DFT results

| formula | space group | system | theory | result |
|---|---|---|---|---|
| FeRh3Zn2(10-13) slab | #164 | - | r2SCAN | surface energy σ 2.2 J/m^2 |
| NaLiNi3Ga5 | #129 | - | r2SCAN+rVV10 | elastic shear modulus 39 GPa; Young modulus 101 GPa |
| TiNb2B6 | P6/mmm | - | r2SCAN | net magnetic moment μ 0.0 Bohr magnetons per atom |
| HfZrBr8 | P2 | Se on Br's site | the study of a defect (r2SCAN+rVV10, along one configuration coordinate) | width of the acceptor-related luminescence band at room temperature 0.51 eV; defect Huang-Rhys factor S 40.8 |